Within r²SCAN+rVV10 shifted to the HSE06 gap, Na4SrAs2 (space group R-3m) is found to have a calculated onset above band gap of 0.10 eV, an onset of direct absorption at 10 per μm of 2.30 eV, a direct absorption at 589 nm of 7.9 per μm and an efficiency of an ideal solar cell 0.5 μm thick by direct absorption of 29.8 %. Cs2EuMgSb2 (space group P-4m2) was studied in r²SCAN+rVV10 shifted to the HSE06 gap, where its calculated onset above band gap equals 0.15 eV, its onset of direct absorption at 10 per μm equals 2.24 eV, its direct absorption at 589 nm equals 6.1 per μm and its efficiency of an ideal solar cell 0.5 μm thick by direct absorption equals 27.2 %. Within r²SCAN+rVV10 shifted to the HSE06 gap, TlHg3As2Cl3 (space group Pbcm) is found to have a calculated onset above band gap of 0.33 eV, an onset of direct absorption at 10 per μm of 2.81 eV, a direct absorption at 589 nm of 0.47 per μm and an efficiency of an ideal solar cell 0.5 μm thick by direct absorption of 15.6 %. Tb7MnI12 (space group R-3) was studied in r²SCAN+rVV10 shifted to the HSE06 gap (remark: 4f levels left out), where its calculated onset above band gap equals 0.08 eV, its onset of direct absorption at 10 per μm equals 1.17 eV, its direct absorption at 589 nm equals 7.7 per μm and its efficiency of an ideal solar cell 0.5 μm thick by direct absorption equals 21.9 %. PuI4 (space group P-1) was studied in r²SCAN+rVV10 shifted to the HSE06 gap, where its calculated onset above band gap equals 0.16 eV, its onset of direct absorption at 10 per μm equals 0.80 eV, its direct absorption at 589 nm equals 7.8 per μm and its efficiency of an ideal solar cell 0.5 μm thick by direct absorption equals 5.9 %. LaInSn2Br8 (space group P2/m) was studied in r²SCAN+rVV10 shifted to the HSE06 gap, where its calculated onset above band gap equals 0.41 eV, its onset of direct absorption at 10 per μm equals 3.44 eV, its direct absorption at 589 nm equals 0.00 per μm and its efficiency of an ideal solar cell 0.5 μm thick by direct absorption equals 5.3 %. Within r²SCAN+rVV10 shifted to the HSE06 gap, GeAsP (space group P1) is found to have a calculated onset above band gap of 0.48 eV, an onset of direct absorption at 10 per μm of 1.75 eV, a direct absorption at 589 nm of 19 per μm and an efficiency of an ideal solar cell 0.5 μm thick by direct absorption of 15.2 %. Cu6MnTaS8 (space group P-4m2) was studied in r²SCAN shifted to the HSE06 gap, where its calculated onset above band gap equals 0.01 eV, its onset of direct absorption at 10 per μm equals 1.23 eV, its direct absorption at 589 nm equals 10 per μm and its efficiency of an ideal solar cell 0.5 μm thick by direct absorption equals 33.1 %. Within r²SCAN shifted to the HSE06 gap, Sm5Tb3N8 (space group R-3m) (remark: 4f levels left out) is found to have a calculated onset above band gap of 0.15 eV, an onset of direct absorption at 10 per μm of 0.99 eV, a direct absorption at 589 nm of 23 per μm and an efficiency of an ideal solar cell 0.5 μm thick by direct absorption of 20.4 %. HoCuS2 (space group Pnma) was studied in r²SCAN shifted to the HSE06 gap (remark: 4f levels left out), where its calculated onset above band gap equals 0.31 eV, its onset of direct absorption at 10 per μm equals 3.31 eV, its direct absorption at 589 nm equals 0.00 per μm and its efficiency of an ideal solar cell 0.5 μm thick by direct absorption equals 4.9 %. BaAgNpO5 (space group C2/c) was studied in r²SCAN shifted to the HSE06 gap, where its calculated onset above band gap equals 0.06 eV, its onset of direct absorption at 10 per μm equals 3.03 eV, its direct absorption at 589 nm equals 0.00 per μm and its efficiency of an ideal solar cell 0.5 μm thick by direct absorption equals 10.7 %. Within r²SCAN+rVV10 shifted to the HSE06 gap, RbAgTiCl6 (space group P312) is found to have a calculated onset above band gap of 0.03 eV, an onset of direct absorption at 10 per μm of 2.61 eV, a direct absorption at 589 nm of 0.00 per μm and an efficiency of an ideal solar cell 0.5 μm thick by direct absorption of 8.8 %. NaUI4 (space group C2/m) was studied in r²SCAN+rVV10 shifted to the HSE06 gap, where its calculated onset above band gap equals 0.04 eV, its onset of direct absorption at 10 per μm equals 4.94 eV, its direct absorption at 589 nm equals 5.8 per μm and its efficiency of an ideal solar cell 0.5 μm thick by direct absorption equals 22.5 %. Within r²SCAN+rVV10 shifted to the HSE06 gap, Ba6Te5Se (space group C2/m) is found to have a calculated onset above band gap of 0.36 eV, an onset of direct absorption at 10 per μm of 2.91 eV, a direct absorption at 589 nm of 0.00 per μm and an efficiency of an ideal solar cell 0.5 μm thick by direct absorption of 7.5 %. Within r²SCAN+rVV10 shifted to the HSE06 gap, C12H6N2S3 (space group P-1) is found to have a calculated onset above band gap of 0.01 eV, an onset of direct absorption at 10 per μm of 2.98 eV, a direct absorption at 589 nm of 0.00 per μm and an efficiency of an ideal solar cell 0.5 μm thick by direct absorption of 8.7 %. Within r²SCAN+rVV10 shifted to the HSE06 gap, C28H24CoN4O10 (space group P-1) is found to have a calculated onset above band gap of 0.08 eV, an onset of direct absorption at 10 per μm of 3.38 eV, a direct absorption at 589 nm of 0.00 per μm and an efficiency of an ideal solar cell 0.5 μm thick by direct absorption of 4.6 %. Within r²SCAN+rVV10 shifted to the HSE06 gap, C14H14N4O6 (space group P-1) is found to have a calculated onset above band gap of 0.10 eV, an onset of direct absorption at 10 per μm of 3.71 eV, a direct absorption at 589 nm of 0.00 per μm and an efficiency of an ideal solar cell 0.5 μm thick by direct absorption of 6.8 %. Within r²SCAN shifted to the HSE06 gap, Ag3CuO2 (space group R-3m) is found to have a calculated onset above band gap of 0.64 eV, an onset of direct absorption at 10 per μm of 3.39 eV, a direct absorption at 589 nm of 2.7 per μm and an efficiency of an ideal solar cell 0.5 μm thick by direct absorption of 21.5 %. Within r²SCAN+U shifted to the HSE06 gap, Mn8O13F3 (space group Pm) is found to have a calculated onset above band gap of 0.00 eV, an onset of direct absorption at 10 per μm of 0.87 eV, a direct absorption at 589 nm of 15 per μm and an efficiency of an ideal solar cell 0.5 μm thick by direct absorption of 27.3 %. LiNpICl4 (space group C2/m) was studied in r²SCAN+rVV10 shifted to the HSE06 gap, where its calculated onset above band gap equals 0.27 eV, its onset of direct absorption at 10 per μm equals 3.37 eV, its direct absorption at 589 nm equals 0.00 per μm and its efficiency of an ideal solar cell 0.5 μm thick by direct absorption equals 9.9 %. LiCuF6 (space group C2/c) was studied in r²SCAN shifted to the HSE06 gap, where its calculated onset above band gap equals 0.23 eV, its onset of direct absorption at 10 per μm equals 2.65 eV, its direct absorption at 589 nm equals 0.00 per μm and its efficiency of an ideal solar cell 0.5 μm thick by direct absorption equals 12.0 %. Within r²SCAN shifted to the HSE06 gap, Li2TlIO6 (space group R3) is found to have a calculated onset above band gap of 0.58 eV, an onset of direct absorption at 10 per μm of 3.75 eV, a direct absorption at 589 nm of 0.00 per μm and an efficiency of an ideal solar cell 0.5 μm thick by direct absorption of 5.3 %. Cs3Cd2MnBr9 (space group P-3m1) was studied in r²SCAN+U+rVV10 shifted to the HSE06 gap, where its calculated onset above band gap equals 0.84 eV, its onset of direct absorption at 10 per μm equals 4.29 eV, its direct absorption at 589 nm equals 0.00 per μm and its efficiency of an ideal solar cell 0.5 μm thick by direct absorption equals 4.0 %. TaIrSe4 (space group Pmn2_1) was studied in r²SCAN+rVV10 shifted to the HSE06 gap, where its calculated onset above band gap equals 0.05 eV, its onset of direct absorption at 10 per μm equals 1.04 eV, its direct absorption at 589 nm equals 11 per μm and its efficiency of an ideal solar cell 0.5 μm thick by direct absorption equals 22.9 %.